DFT results

rVV10 run on Al2Mg2S3Te2 [P-3m1, no. 164], under an applied pressure of 1.5 GPa finished: lowest ω_opt(Γ) (< 0 if imaginary) = 34.86 cm⁻¹